DFT results

At the HISS level, CuZnAlSe3 (space group Cm) shows an electron effective mass m* of 0.17 m_e.
According to PBEsol, Mg2ScTaO6 (space group R3) has an electron effective mass m* of 1.72 m_e.
According to PBEsol, NaGe2H3O5 (space group P1) has an electron effective mass m* of 0.50 m_e.
According to r²SCAN, RbY2TlS4 (space group P-6m2) has an electron effective mass m* of 0.85 m_e.
According to BEEF-vdW, CsCdYF6 (space group P312) has an electron effective mass m* of 0.67 m_e.
At the r²SCAN level, HfSnGe2O8 (space group Cmmm) shows an electron effective mass m* of 0.30 m_e.
At the r²SCAN level, Cd2HgZnTeSe2S (space group Pm) shows an electron effective mass m* of 0.07 m_e.
At the r2SCAN-L level, BaVF6 (space group R-3m) (remark: doubtful) shows an electron effective mass m* of 8.22 m_e.
At the PBEsol level, Sr2SnSe3 (space group P-3m1) shows an electron effective mass m* of 0.23 m_e.
At the MVS level, MgTlSb (space group P4/nmm) shows an electron effective mass m* of 0.23 m_e.
At the WC level, NaLi2Sb (space group Amm2) shows an electron effective mass m* of 0.15 m_e.
According to PBEsol, LiLaSTe (space group P3m1) (remark: doubtful: two programs disagree under PBEsol) has an electron effective mass m* of 0.85 m_e.
According to r2SCAN+D3(BJ), BaHgF4 (space group P4/mmm) has an electron effective mass m* of 0.54 m_e.
According to r²SCAN, Ag2InGaSe4 (space group I-42m) (remark: doubtful: the gap is so narrow that the bands may be inverted) has an electron effective mass m* of 0.05 m_e.
At the PBEsol level, K2CdSiS3Te (space group Cm) shows an electron effective mass m* of 0.25 m_e.
At the HSE06 level, MgCdO2 (space group Pmmn) shows an electron effective mass m* of 0.26 m_e.
According to LDA, Ag2GaScS4 (space group I-4) has an electron effective mass m* of 0.86 m_e.
At the r²SCAN level, Li2MnSnSe4 (space group I-4) shows an electron effective mass m* of 0.63 m_e.
At the PBEsol level, Sr3BaS4 (space group Cmmm) (remark: doubtful) shows an electron effective mass m* of 0.40 m_e.
At the HSE06 level, Cd6SeS5 (space group P-62m) shows an electron effective mass m* of 0.12 m_e.
At the LDA level, Rb2TlInTe2 (space group Pm) shows an electron effective mass m* of 0.60 m_e.
According to BEEF-vdW, PtN2O2 (space group R-3m) has an electron effective mass m* of 3.18 m_e.
According to PBEsol, AgAlSeS (space group I212121) has an electron effective mass m* of 0.17 m_e.
At the LAK level, Ca4P2IBr (space group P2/m) (remark: doubtful) shows an electron effective mass m* of 0.49 m_e.
According to r²SCAN, GaAl4As5 (space group I-4) (remark: doubtful) has an electron effective mass m* of 0.32 m_e.
At the SG4 level, NaIrTe2 (space group P-3m1) shows an electron effective mass m* of 0.21 m_e.
According to HISS, MnPtBr6 (space group R-3) has an electron effective mass m* of 1.34 m_e.
According to LDA, CaZn2As2 (space group P-3m1) ((0001) in-plane biaxial strain of -3%, no out-of-plane cell relaxation) has an electron effective mass m* of 0.29 m_e.
According to r2SCAN-L, Sc2ZnO4 (space group R3m) has an electron effective mass m* of 0.83 m_e.
According to r²SCAN, TiGe2O6 (space group P-31m) has an electron effective mass m* of 1.35 m_e.
At the r²SCAN level, YScSbAsO8 (space group I-4m2) shows an electron effective mass m* of 0.56 m_e.
At the r²SCAN level, CaSiPAs (space group I212121) (remark: doubtful) shows an electron effective mass m* of 0.50 m_e.